Calculated properties

hydroxylated monoclinic HfO2(-111), with 2.3 terminal OH and 2.3 bridging OH per nm², Hf atom (in C16H41HfN4; bonded to 4 N, and to O of the surface) of reacted Hf(NEt2)4 (turned into C16H41HfN4 (with H from the slab, on O)), coverage 0.57 per nm² / r2SCAN+rVV10 (remark: other products may be lower) / smallest bonded Hf–N distance: 2.06 Å / length of the longest hafnium–nitrogen bond: 2.56 Å / length of the Hf-O bond to the substrate: 2.01 Å / height along the surface normal, measured from the adsorbate-free slab's topmost heavy atom: 2.0 Å
bare 4H-SiC(11-20), Hf atom (bonded to 4 N, and to C of the surface) of intact adsorbed Hf(NMe2)4, coverage 0.93 per nm² / r2SCAN+rVV10 (remark: partly dissociated, with a bond stretched by over 18%) / smallest bonded Hf–N distance: 2.05 Å / length of the longest hafnium–nitrogen bond: 2.43 Å / length of the Hf-C bond to the substrate: 2.18 Å / height along the surface normal, measured from the adsorbate-free slab's topmost heavy atom: 1.9 Å